Computed values

A Zn atom (bonded to 4 O at 1.89 to 2.22 Å) in amorphous In-Ga-Zn-O (In:Ga:Zn = 1:1:2) (defect-free, quenched sample 5) was studied in r2SCAN with semicore states (remark: such values missed their lab check; a learned potential made the glass; the sign means little, as η is near 1), where its C_Q(⁶⁷Zn) equals -29.7 MHz.
Within ωB97M-V/SMD//B3LYP-D4, the reaction of H2O2 with SiH(GeH3)3 in water to give H2O and Si(OH)(GeH3)3 (undissociated molecules at 1 mol/L in pure water, no explicit solvent) (remark: checked against only a few measurements) is found to have a ΔG_rxn at 25 °C of -396.9 kJ/mol and an electronic energy of reaction of -412.3 kJ/mol.